{"compound": "Cu2GeMoO6", "space_group": "No. 11", "method": "r²SCAN", "theoretical energy band gap [eV]": 1.39}
{"compound": "TiRuIrO6", "space_group": "No. 102", "method": "r2SCAN+U", "D_calc [g/cm^3]": 7.61, "density of states at the Fermi level [per eV per atom]": 0.052}
{"compound": "Cr6Ga2GeCN2", "space_group": "No. 63", "method": "r²SCAN", "bulk modulus B_0 [GPa]": 148}
{"compound": "ZrTiMn2", "space_group": "Fm-3m", "system": "(110) surface", "method": "r²SCAN", "WF [eV]": 4.02}
{"compound": "InMoO6", "space_group": "No. 3", "method": "r2SCAN+rVV10", "maximum local magnetic moment [Bohr magnetons]": 0.58, "saturation magnetisation μ_0M_s [T]": 0.00, "energy gain of the FM state over the most stable alternative spin configuration [meV per magnetic atom]": -9}
{"compound": "MnNbO4", "space_group": "I41md", "method": "r2SCAN+U", "E_form [eV/atom]": -2.57}
{"compound": "RbBaHgSb", "space_group": "No. 129", "method": "HSE", "theoretical direct gap E_g^dir [eV]": 1.40, "theoretical SOC-corrected band gap [eV]": 1.11}
{"compound": "Fr6Te2S", "space_group": "No. 189", "method": "r2SCAN+rVV10", "shear modulus G [GPa]": 7, "Young's modulus of elasticity [GPa]": 18}
{"compound": "Hf2Sn4Nb2O13", "space_group": "No. 1", "method": "HSE", "theoretical direct gap E_g^dir [eV]": 2.58}
{"compound": "GeP2", "space_group": "Pbam", "system": "start: r²SCAN", "method": "GW (G0W0 from r2SCAN)", "theoretical energy band gap [eV]": 2.03}
{"compound": "NiHfSe4", "space_group": "No. 10", "method": "r2SCAN+rVV10", "remark": "the magnetic order is undecided", "net magnetization [Bohr magnetons per atom]": 0.03}
{"compound": "tetragonal La4Ni3O10", "observed": "La4Ni3O10 (Fmmm): density = 7.16 g/cm³ (powder, 298 K, from literature cell parameters, X-ray density)", "method": "r²SCAN", "D_calc [g/cm^3]": 7.23, "ΔE vs. competing phases [meV atom⁻¹]": 10, "atomization energy per atom [eV/atom]": 6.10, "density of states at the Fermi level [per eV per atom]": 0.09}
{"compound": "Tb2OI2(11-26) surface", "space_group": "No. 166", "method": "r2SCAN+rVV10", "surface energy [J m⁻²]": 0.34}
{"compound": "AlGe5", "space_group": "Cmcm", "method": "r²SCAN", "theoretical energy band gap [eV]": 0.00}
{"compound": "MnGe2", "space_group": "I4/mcm", "system": "(112) surface", "method": "r²SCAN", "WF [eV]": 4.28}
{"compound": "ZrSnGe2", "space_group": "Imma", "method": "r²SCAN", "volume per atom [Å³/atom]": 20.9}
{"compound": "Ge3N4(40-1) surface", "space_group": "No. 8", "method": "r²SCAN", "remark": "may be polar", "surface energy [J m⁻²]": 0.77}
{"compound": "Ba3Bi2", "space_group": "No. 62", "method": "r²SCAN", "clamped-ion permittivity ε_∞ computed with the r2SCAN functional": 10.07}
{"compound": "YTi3N5", "space_group": "P-1", "method": "r²SCAN", "D_calc [g/cm^3]": 4.62, "ΔE vs. competing phases [meV atom⁻¹]": 160, "atomization energy per atom [eV/atom]": 6.31}
{"compound": "Mo2O5", "space_group": "No. 12", "method": "r2SCAN+U", "volume per atom [Å³/atom]": 13.8}
{"compound": "Ti5V2FeC8", "space_group": "No. 139", "system": "double counting: fixed, bands: pbesol, kelvin: 600", "method": "PBEsol+DMFT at 600 K with a fixed double counting", "magnetic-ion share of the DMFT DOS at the gap edge where that share is smaller (0 if gapless or if a wide band sets the gap) [%]": 0.00}
{"compound": "YNbCo", "space_group": "No. 123", "method": "r²SCAN", "D_calc [g/cm^3]": 6.94, "ΔE vs. competing phases [meV atom⁻¹]": 199, "atomization energy per atom [eV/atom]": 4.98, "density of states at the Fermi level [per eV per atom]": 0.96}
{"compound": "Co3WN5", "space_group": "No. 139", "method": "r²SCAN", "remark": "the magnetic order is undecided", "net magnetization [Bohr magnetons per atom]": 0.00}
{"compound": "Cu2VO5", "space_group": "C2/m", "method": "r²SCAN", "D_calc [g/cm^3]": 4.37, "ΔE vs. competing phases [meV atom⁻¹]": 45, "atomization energy per atom [eV/atom]": 4.78}
{"compound": "NiGeO3", "space_group": "Pna21", "method": "r2SCAN+U", "net magnetization [Bohr magnetons per atom]": 0.00}
{"compound": "Ca2Mn2N3H", "space_group": "No. 63", "method": "r²SCAN", "shear modulus G [GPa]": 59, "Young's modulus of elasticity [GPa]": 149}
{"compound": "Fe3As4", "space_group": "No. 12", "method": "r2SCAN+rVV10", "net magnetization [Bohr magnetons per atom]": 0.00}
{"compound": "Ca2AsI", "space_group": "R-3m", "method": "HSE", "E_form [eV/atom]": -1.55}
{"compound": "Mg2(CH2O2N)(BO3)", "space_group": "No. 4", "method": "HSE", "theoretical energy band gap [eV]": 6.15}
{"compound": "Cr2(CN2)3", "space_group": "No. 167", "method": "r²SCAN", "shear modulus G [GPa]": 48, "Young's modulus of elasticity [GPa]": 125}
{"compound": "MgCoPdO3", "space_group": "No. 160", "method": "r2SCAN+U", "volume per atom [Å³/atom]": 10.2}
{"compound": "MgRu2Te5", "space_group": "No. 14", "method": "r2SCAN+rVV10", "E_form [eV/atom]": -0.51}